DFT results

[transition-state theory on RPBE//r2SCAN+rVV10] clean Co(0001), reaction NMe2* + H* → HNMe2 (ligand's removal by adsorbed hydrogen; following HNMe2 → NMe2* + H*), 0.84 nm² simulation cell (remark: not checked against measurements): decadic logarithm of the kinetic constant for passing over the barrier, k in s⁻¹, at 100 °C = -1.3, decadic logarithm of the kinetic constant for passing over the barrier, k in s⁻¹, at 200 °C = 1.8, decadic logarithm of the kinetic constant for passing over the barrier, k in s⁻¹, at 300 °C = 3.8, decadic logarithm of the kinetic constant for passing over the barrier, k in s⁻¹, at 400 °C = 5.3
[DFT (r2SCAN)] K on Nb's site in amorphous NbN, mean over sites (remark: not checked against measurements; a learned potential made the glass; only 1 site gave a value; sites were chosen for an easy hop of the host's atom): vacancy-mediated migration barrier into an adjacent Nb vacancy = 0.56 eV, activation energy offset from niobium self-diffusion by vacancy hopping (migration energy difference minus vacancy binding energy) = -1.84 eV
[rev-vdW-DF2] TaCl5 on an otherwise clean Pd(111) surface, molecular adsorption, coverage 0.95 nm⁻² (remark: the same calculation in r2SCAN+rVV10 missed its lab check): energy of adsorption, negative when adsorption is favorable = -2.35 eV
[RPBE//r2SCAN+rVV10] clean InN(0001)-(2×2) with In adatoms, reaction NH3(g) → NH2* + H* (dissociative adsorption; NH2 goes to the In rest atom and H to the In adatom) at an adatom and the nearest rest atom (bare In and bare In), 1.30 nm² simulation cell (remark: not checked against measurements; its electronic state is in doubt): E_ads before reaction (negative = bound) = -0.71 eV
[ωB97X-D3(BJ)] gas-phase TS for protolytic formation of Mo(CH3O)Br3 from MoBr4 and CH3OH with release of HBr, triplet channel: Mo···Br separation in the bond undergoing cleavage = 2.74 Å, Mo–Br Mayer BO (bond being broken) = 0.53, H···O separation in the bond undergoing cleavage = 1.39 Å, H–O Mayer BO (bond being broken) = 0.21, length of the developing molybdenum–oxygen bond = 1.92 Å, Mayer's bond order for the nascent molybdenum-oxygen bond = 0.78
[r2SCAN+rVV10] H-passivated Si(001)-(2×1) with +3.0% biaxial in-plane strain, neutral N atom on Si's site, 2.51 nm² simulation cell (remark: this method missed its lab check): energy of segregation from the ninth to the first atomic layer, with the H of that site evolved as ½ H2 gas, negative when favourable = -1.24 eV
[r2SCAN on HSE06 geometries] baddeleyite-type HfO2, Ba_Hf–W_Hf, charge +1, spin 1/2, about C1 symmetry, nucleus: Ba with 8 O at 2.41 to 3.27 Å, part of the defect, 4.43 Å from the atom with the most spin (remark: a lower, rearranged state exists): Ba-137 NQCC = -117 MHz, local spin population from Voronoi analysis = 0.023 electrons
[DFT (r2SCAN)] amorphous 2:3:1 indium-gallium-zinc oxide, In atom (bonded to 6 O; 3.62 Å from the defect) at interstitial H (charge -1; as a hydroxyl; nearest metals Zn at 2.4 Å, Ga at 2.6 Å, In at 2.7 Å, In at 2.8 Å and Ga at 3.0 Å) (remark: such values missed their lab check, which had only other elements; a learned potential made the glass; it may ionize in a larger cell; metals trap two of the electrons, and in HSE06 such forms are almost never as stable as charge +1): ¹¹⁵In NMR quadrupolar coupling parameter C_Q = -240 MHz, asymmetry parameter of the nuclear quadrupole interaction = 0.39
[LAK on r2SCAN geometries] amorphous Ga2O3 (a-Ga2O3), Ga atom (bonded to 5 O; 3.31 Å from the defect) at an O vacancy holding one H (charge +1; as H on metal; the missing O was bonded to 3 Ga; nearest metals Ga at 1.9 Å, Ga at 2.2 Å, Ga at 2.6 Å, Ga at 2.7 Å and Ga at 2.9 Å) (remark: such values missed their lab check; a learned potential made the glass): ⁷¹Ga QCC (C_Q) = 10.4 MHz
[transition-state theory on r2SCAN+rVV10] single Ta atom adsorbed on Au(111) at a biaxial strain of −1.5% (remark: not checked against measurements; the adatom is metastable, as it's lower once it enters or rearranges the surface; the prefactor is assumed, and may be tenfold off; only a scale, as the barrier is under 3 kT): Γex per path for adatom exchange with a surface atom at 25 °C = 7.6e+11 s⁻¹, Γex per path for adatom exchange with a surface atom at 100 °C = 1.5e+12 s⁻¹, Γex per path for adatom exchange with a surface atom at 250 °C = 3.3e+12 s⁻¹, Γex per path for adatom exchange with a surface atom at 400 °C = 5.5e+12 s⁻¹
[r2SCAN with HSE06 band edges + a polaron self-interaction correction] InAlP2 (space group P-4m2), Sr on In's site, in the growth that favours it most, with chemical potentials relative to the elements of -2.39 eV for Sr and -0.52 eV for In (remark: not checked against measurements): formation energy (charge 0, Fermi level at VBM) = 2.84 eV
[HSE06 on r2SCAN geometries] amorphous 10:1:1 indium-gallium-zinc oxide, O atom (bonded to 3 In and 1 Ga; 3.59 Å from the defect) at interstitial H (charge -1; as a hydroxyl; nearest metals In at 2.7 Å, In at 2.8 Å, In at 2.8 Å, In at 3.0 Å and In at 3.0 Å) (remark: such values missed their lab check; a learned potential made the glass; metals trap two of the electrons, and in HSE06 such forms are almost never as stable as charge +1; includes a lasting rearrangement of the glass): ¹⁷O quadrupole coupling constant (C_Q) = -1.59 MHz
[DFT (r2SCAN)] O-vacancy defect with H and F added, near the a-SiO2/a-InGaZnO4 heterointerface, depth in a-InGaZnO4 = 2.2 Å, relative to interface 1 (remark: one site in one model; shallow levels aren't counted): q for E_VBM ≤ EF ≤ E_CBM in a-InGaZnO4 = 2 e
[DFT (r2SCAN)] InGaZnO4 (amorphous, low density, 5.53 g/cm³), O atom (bonded to 2 In and 2 Zn; 3.96 Å from the defect) at two interstitial H from a split H2 (charge 0; as one H on metal and a hydroxyl; the metals nearest to either H are Zn at 1.6 Å, Ga at 2.4 Å, Zn at 2.5 Å, Ga at 2.6 Å and Zn at 2.7 Å) (remark: not checked against measurements; a learned potential made the glass; with the core hole its sign may differ): initial-state contribution to the O 1s binding energy shift from the average over O atoms in the defect-free film = -0.07 eV, initial-state ΔBE(O 1s) vs. the same atom without the defect = 0.12 eV
[B3LYP-D4/C-PCM] first intermediate in the aqueous oxidation of the Si-Si bond of SiH2(NH2)-SiH3 (a cluster model of silicon-rich nitride) by HO2⁻, 3 further explicit waters, etchant at 1 mol/L, multistep oxidation; at this point: with the bond whole: Si-Si bond distance (bond to the leaving group) = 2.345 Å
[RPBE//rev-vdW-DF2] surface step Ru(acac)2(CO)2* → Ru(acac)2(CO)* + CO* on a slab of Ru(10-15) carrying 8.9 preadsorbed H atoms per nm², 1.69 nm² cell, acac: acetylacetonate (remark: the reactant is unbound in this method, so this means little): activation energy from the adsorbed reactant = 0.03 eV
[LDA on r2SCAN+rVV10 geometries] Gd in place of Hf at the head-to-tail 90° domain wall on (011) in polar orthorhombic (Pca21) Hf0.5Zr0.5O2, a twin that exchanges b and c, by the operation (a,c,b), cations ordered in planes that alternate along a, charge -1, defect at (0, 0, 0) of the non-polar parent's cell, one defect per 75 Å² of wall (remark: not checked against measurements; the periodic cell distorts the wall's potential step; the wall slides freely from some places; a deeper place may be missing; uncorrected for its images' field, which can attract the wall): defect binding energy at the domain wall, where positive values favour binding = 0.080 eV
[RPBE on r2SCAN geometries] Hf at an Ru site in a-Ru50Ti50, site-averaged (remark: not checked against measurements; a learned potential made the glass): substitutional energy with respect to bulk hafnium and bulk ruthenium = 0.57 eV
[rev-vdW-DF2] substrate-free 1L-GaSe with one adsorbed N atom (remark: the same atoms are lower as another defect; not checked against measurements): defect formation energy in the neutral charge state, with the chemical potential set by N2 gas = 3.46 eV
[DFT-PBEsol] isolated B adatom on Ti(0001) (remark: the adatom is metastable, as it's lower once it enters or rearranges the surface; the program warned about an electronic state): d_min(adatom–Ti) at the lowest-energy adsorption site = 2.10 Å, adatom z coordinate at its ground-state site, with the clean surface's topmost atom at z = 0 = 0.95 Å, magnitude of the adatom's Hirshfeld magnetic moment (spin only) at the lowest-energy site = 0.00 Bohr magnetons
[DFT-PBEsol] isolated Au adatom on Ir(110): shortest distance to an Ir atom at the transition state of the lowest-barrier hop = 2.58 Å, height above the topmost atom of the clean surface at the saddle point of the lowest-barrier hop = 1.74 Å, net Bader charge at the saddle point of the lowest-energy hopping path = -0.12 e, adatom local spin magnetic moment, magnitude, by Hirshfeld analysis at the saddle of the minimum-barrier hop = 0.00 Bohr magnetons
[r2SCAN+rVV10] hydroxyl-bearing (111) face of In2O3 (bixbyite structure) with 3.4 OH per nm² in bridging sites, band of the O-H stretch of hydrogen-bonded OH bonded to three In (one mode per cell) at the reacting site after the step O-H* + HfCl4 → O-HfCl3* + HCl, slab model with a cell area of 1.8 nm² (remark: not checked against measurements; the product may have lower forms): absolute IR intensity A per cell (E-field perpendicular to the surface) = 140 km/mol
[DFT (r2SCAN)] h-BN (space group P63/mmc), B on N's site next to interstitial H, at the measured lattice, charge -1 (remark: such values missed their lab check): initial-state N 1s core-level binding-energy shift relative to the perfect crystal, averaged over 2 atoms 2.4 Å from the defect center = -1.23 eV, mean N 1s BE shift vs. defect-free bulk in the initial-state approximation (2 atoms 2.8 Å from the defect centre, lower-valued of 2 groups at this distance) = -1.30 eV, initial-state N 1s core-level shift (CLS, binding-energy scale) from pristine bulk for one atom in the shell 2.8 Å from the defect center, higher in value of the shell's 2 site classes = -0.67 eV, initial-state N 1s core-level binding-energy shift relative to the perfect crystal, averaged over 2 atoms 3.1 Å from the defect center = -1.26 eV
[DFT (r2SCAN)] near-interface O vacancy in Si2N2O/Si(001), 1.8 Å from interface 2 on the amorphous Si2N2O side, bonded to 2 Si atoms, EF at the valence-band top of Si, relative to molecular O2 (remark: one site in one model; the defect moves or rebonds away from this site; its rebonding leaves an atom further out short of a bond; not checked against measurements): E_form(q = +1) = 4.59 eV